At the PBEsol on HSE06 geometries level, the As_Ga-V_Ga associate in gallium(III) arsenide (charge 0, spin 1/2, about C1 symmetry, nucleus: As with 3 Ga at 2.42 to 2.45 Å, 3.66 Å from the atom with the most spin) (remark: probably depends on the cell's size; the isotropic part lacks core polarization; in a test radical the isotropic part was over 25% off the all-electron value) shows a Fermi contact hyperfine constant of ⁷⁵As of 43.3 MHz and an axial hyperfine interaction parameter b for ⁷⁵As (where A∥ = a + 2b) of 11.4 MHz.